Computed values

B20 RuGe (space group No. 198), substitutional Si on the Ru site, 1 out of 16; BLYP (remark: doubtful: it includes the strain energy of another functional's geometry); substitution energy E<sub>sub</sub>: 1.72 eV
Mg<sub>2</sub>Cd<sub>2</sub>Se<sub>3</sub>Te (space group No. 5), substitutional Cl on the Se site (site 2 of 2), 1 out of 12; SevenNet-l3i5 (machine-learned potential); substitution energy E<sub>sub</sub>: -0.51 eV
In<sub>4</sub>Ga<sub>3</sub>AlSb<sub>8</sub> (space group No. 6), substitutional Si on the Ga site (site 1 of 3), 1 out of 6; r²SCAN+D3(BJ)+SOC (remark: doubtful: it includes the strain energy of another functional's geometry); substitution energy E<sub>sub</sub>: 1.42 eV
TiPt<sub>5</sub>P (space group No. 123), substitutional S on the P site, 1 out of 4; PET-OMat-S (machine-learned potential); substitution energy E<sub>sub</sub>: 1.96 eV
Ta2RuSi2 (space group C2/m), Cu substituting for Ru, 1 in 6; DFT-HSE06 (remark: doubtful: it includes the strain energy of another functional's geometry); substitution energy E<sub>sub</sub>: 3.30 eV
Ti<sub>3</sub>TaC (space group No. 12), substitutional Si on the C site, 1 out of 6; vdW-DF2 (remark: doubtful: it includes the strain energy of another functional's geometry); substitution energy E<sub>sub</sub>: 2.69 eV
Sc<sub>2</sub>Pd<sub>2</sub>Sn (space group No. 127), substitutional Ga on the Sn site, 1 out of 6; DFT-PBEsol; substitution energy E<sub>sub</sub>: 0.48 eV
PdHgRh<sub>2</sub>O<sub>6</sub> (space group No. 65), substitutional F on the O site (2-fold site), 1 out of 18; DFT-PBEsol; substitution energy E<sub>sub</sub>: -1.17 eV
FrZnAs (space group No. 187), substitutional In on the Zn site, 1 out of 12; PET-MAD-S 1.6 (machine-learned potential); substitution energy E<sub>sub</sub>: 0.21 eV
Ga<sub>5</sub>Al<sub>2</sub>As<sub>7</sub> (space group No. 44), substitutional Zn on the Ga site (site 3 of 3), 1 out of 10; BEEF-vdW (remark: doubtful: it includes the strain energy of another functional's geometry); substitution energy E<sub>sub</sub>: 0.75 eV
Zr<sub>5</sub>Si<sub>3</sub> (space group No. 69), substitutional W on the Zr site (14-fold site), 1 out of 20; PET-MAD-S 1.6 (machine-learned potential); substitution energy E<sub>sub</sub>: 0.59 eV
ZrMn2Pd9 (space group P4/mmm), Ag substituting for Pd (site 4 of 4), 1 in 18; BEEF-vdW (remark: doubtful: it includes the strain energy of another functional's geometry); substitution energy E<sub>sub</sub>: 0.49 eV
palladium silicide (space group No. 157), substitutional As on the Si site (site 2 of 2), 1 out of 9; optB86b-vdW (remark: doubtful: it includes the strain energy of another functional's geometry); substitution energy E<sub>sub</sub>: 0.74 eV
CuRh5Sc2B2 (space group P4/mbm), Ni atom occupying a Cu lattice site (Ni(Cu)), 1 of 4 replaced; DFT-HSE06 (remark: doubtful: it includes the strain energy of another functional's geometry); substitution energy E<sub>sub</sub>: 0.35 eV
D03 Fe3Ga (space group Fm-3m), Au substituting for Fe (next to 4 Fe and 4 Ga), 1 in 24; r²SCAN+rVV10; substitution energy E<sub>sub</sub>: 0.12 eV
Co<sub>2</sub>CuSi<sub>2</sub> (space group No. 127), substitutional Au on the Co site, 1 out of 12; DFT-PBEsol; substitution energy E<sub>sub</sub>: 2.63 eV